Calculated properties

## C16H10CdN4O2 (space group P-1, triclinic)
TASK results
hole mass (harmonic mean over directions): 2.637 m_e

## ZrSiO4 (space group Cmmm, orthorhombic)
GW (G₀W₀@HSE06) results
theoretical smallest direct gap: 3.816 eV